First-principles data

r²SCAN predicts that α-UCdO₄ ((0001) in-plane biaxial strain of +4.5%) (remark: doubtful: two programs disagree under PBEsol) has a mean distance to the nearest neighbour of 2.111 Å.
r²SCAN predicts that Ca₃MgZn₂N₂Sb₂ (space group Pm) (in the unit cell of Ca₃MgZn₂N₂As₂) has a mean distance to the nearest neighbour of 2.190 Å and a mean distance from the Sb site to its 2 nearest neighbours of 2.515 Å.
PBEsol predicts that the Sr-Ag-Hg compound SrAg₂Hg₆ (space group Immm) (in the unit cell of SrMg₂Hg₆) has a mean distance to the nearest neighbour of 2.918 Å and a mean distance from the Ag site to its 10 nearest neighbours of 3.116 Å.
r²SCAN gives the magnesium manganese mercury telluride MgMn₂Hg₂Te₅ (space group Imm2) (in the unit cell of MgCd₂Hg₂Te₅) a mean distance to the nearest neighbour of 2.814 Å and a mean distance from the Mn site to its 4 nearest neighbours of 2.788 Å.
r²SCAN predicts that the Ti-Ru-Mg compound Ti₃Ru₂Mg₃ (space group P-62m) (in the unit cell of Ti₃Ru₂In₃) has a mean distance to the nearest neighbour of 2.731 Å and a mean distance from the Mg site to its 12 nearest neighbours of 3.001 Å.
PBEsol predicts that the cerium cobalt germanide Ce₂CoGe (space group P2₁/m) (in the unit cell of Ce₂IrGe) has a mean distance to the nearest neighbour of 2.729 Å and a mean distance from the Co site to its 9 nearest neighbours of 2.904 Å.
r²SCAN gives the Ti-Nb-Ga compound TiNb₂Ga₃ (space group Cmmm) (in the unit cell of TiV₂Ga₃) a mean distance to the nearest neighbour of 2.656 Å and a mean distance from the Nb site to its 12 nearest neighbours of 2.729 Å.
PBEsol gives the lutetium iron oxide Lu₂FeO₄ (space group I4/mmm) (in the unit cell of La₂FeO₄) a mean distance to the nearest neighbour of 2.061 Å and a mean distance from the Lu site to its 9 nearest neighbours of 2.619 Å.
r²SCAN predicts that HfZr2Rh3 (space group Immm) (-1.5% biaxial strain in the (001) plane, other dimensions held) has a mean distance to the nearest neighbour of 2.699 Å, a shortest distance from Hf to its first shell of neighbours of 2.684 Å and a longest distance from Hf to its first shell of neighbours of 2.687 Å.
PBEsol predicts that the Mn-Rh-Pt compound MnRh₂Pt₆ (space group C2/m) (in the unit cell of MnRh₂Ni₆) has a mean distance to the nearest neighbour of 2.469 Å and a mean distance from the Pt site to its 12 nearest neighbours of 2.528 Å.
PBEsol gives the lanthanum chromium silicide LaCr₂Si₂ (space group I4/mmm) (+1.6% strain along the [110] axis, no transverse cell relaxation) a mean distance to the nearest neighbour of 2.586 Å, a shortest distance from La to its first shell of neighbours of 3.118 Å and a longest distance from La to its first shell of neighbours of 3.350 Å.
HSE06 gives BeCd4S5 (space group I-4) (+2.25% biaxial strain in the (001) plane, other dimensions held) a mean distance to the nearest neighbour of 2.368 Å, a shortest distance from Be to its first shell of neighbours of 2.173 Å and a longest distance from Be to its first shell of neighbours of 2.173 Å.
r²SCAN predicts that Zr₂TiCN₂ (space group P3m1) (+3.6% shear deformation between [0001] and [1-100]) has a mean distance to the nearest neighbour of 2.219 Å, a shortest distance from C to its first shell of neighbours of 2.172 Å and a longest distance from C to its first shell of neighbours of 2.303 Å.
r²SCAN predicts that B6NAs5 (space group Pmm2) (on the lattice of B6NP5) has a mean distance to the nearest neighbour of 1.823 Å and a mean distance from the As site to its 4 nearest neighbours of 1.962 Å.
r²SCAN gives the Ti-Pt-Ni-Al compound Ti₄PtNiAl₆ (space group Imm2) (+1% (001) biaxial strain, out-of-plane dimension fixed) a mean distance to the nearest neighbour of 2.732 Å, a shortest distance from Ti to its first shell of neighbours of 2.700 Å and a longest distance from Ti to its first shell of neighbours of 2.958 Å.
PBEsol gives the Cr-Au compound CrAu₄ (space group I4/m) (↑↑↓) a mean distance to the nearest neighbour of 2.825 Å.
PBEsol predicts that the Mn-Nb-Rh compound MnNbRh₂ (space group P4/mmm) (in the unit cell of MnVRh₂) has a mean distance to the nearest neighbour of 2.594 Å and a mean distance from the Nb site to its 12 nearest neighbours of 2.716 Å.
PBEsol predicts that the copper manganese titanium sulfide Cu₂MnTiS₄ (space group Fmm2) (in the unit cell of Cu₂MnZrS₄) has a mean distance to the nearest neighbour of 2.318 Å and a mean distance from the Ti site to its 4 nearest neighbours of 2.309 Å.
HSE06 predicts that Sn2Te3 (space group P1) (+1% biaxial strain in the (001) plane, other dimensions held) has a mean distance to the nearest neighbour of 2.875 Å, a shortest distance from Sn to its first shell of neighbours of 2.921 Å and a longest distance from Sn to its first shell of neighbours of 3.836 Å.
r²SCAN gives the zirconium niobium manganese germanide ZrNbMn₂Ge₂ (space group P4mm) (in the unit cell of ZrNbV₂Ge₂) a mean distance to the nearest neighbour of 2.596 Å and a mean distance from the Mn site to its 8 nearest neighbours of 2.559 Å.
r²SCAN predicts that FeB-type titanium monosilicide (+2.25% shear deformation between [001] and [010]) has a mean distance to the nearest neighbour of 2.465 Å, a shortest distance from Ti to its first shell of neighbours of 2.558 Å and a longest distance from Ti to its first shell of neighbours of 2.753 Å.
HSE06 predicts that Cs₂KSnOF₅ (space group I4mm) (-2.4% strain along the [110] axis, no transverse cell relaxation) has a mean distance to the nearest neighbour of 2.289 Å, a shortest distance from Sn to its first shell of neighbours of 1.896 Å and a longest distance from Sn to its first shell of neighbours of 2.049 Å.
r²SCAN gives Nb3Co4Ge4 (space group Immm) (on the lattice of Hf3Co4Ge4) a mean distance to the nearest neighbour of 2.473 Å and a mean distance from the Nb site to its first shell of neighbours of 2.792 Å.
r²SCAN predicts that La2Rh2PdSn3 (space group Amm2) (+2% biaxial strain in the (001) plane, other dimensions held) has a mean distance to the nearest neighbour of 2.843 Å, a shortest distance from La to its first shell of neighbours of 3.426 Å and a longest distance from La to its first shell of neighbours of 3.621 Å.
r²SCAN predicts that InAl₃PBi₃ (space group Pmm2) (in the unit cell of InGa₃PBi₃) has a mean distance to the nearest neighbour of 2.611 Å.
PBEsol predicts that GeSi7C2 (space group Imm2) (on the lattice of SnSi7C2) has a mean distance to the nearest neighbour of 2.131 Å and a mean distance from the Ge site to its 4 nearest neighbours of 2.520 Å.
r²SCAN gives LuSF (space group R-3m) (+1.12% shear deformation between [0001] and [11-20]) a mean distance to the nearest neighbour of 2.481 Å, a shortest distance from S to its first shell of neighbours of 2.675 Å and a longest distance from S to its first shell of neighbours of 2.702 Å.
r²SCAN gives tin dioxide (SnO₂) (space group Pnma) (in the unit cell of PbO₂) a mean distance to the nearest neighbour of 2.107 Å and a mean distance from the Sn site to its 7 nearest neighbours of 2.216 Å.
r2SCAN+rVV10 gives ScSb₃Se₆ (space group R-3m) (+1% (0001) biaxial strain, out-of-plane dimension fixed) a mean distance to the nearest neighbour of 2.789 Å, a shortest distance from Sc to its first shell of neighbours of 2.640 Å and a longest distance from Sc to its first shell of neighbours of 2.886 Å.
r²SCAN predicts that the Au-Zn compound Au₅Zn₃ (space group P4/mmm) (+1.5% (001) biaxial strain, out-of-plane dimension fixed) has a mean distance to the nearest neighbour of 2.721 Å, a shortest distance from Au to its first shell of neighbours of 2.697 Å and a longest distance from Au to its first shell of neighbours of 3.286 Å.
PBEsol predicts that the W-Co compound WCo₂ (space group C2/m) (in the unit cell of TaCo₂) has a mean distance to the nearest neighbour of 2.511 Å and a mean distance from the W site to its 12 nearest neighbours of 2.616 Å.
r²SCAN predicts that the Nb-Cr compound Nb₅Cr₂ (space group R-3m) (in the unit cell of Nb₅Mo₂) has a mean distance to the nearest neighbour of 2.697 Å and a mean distance from the Cr site to its 8 nearest neighbours of 2.767 Å.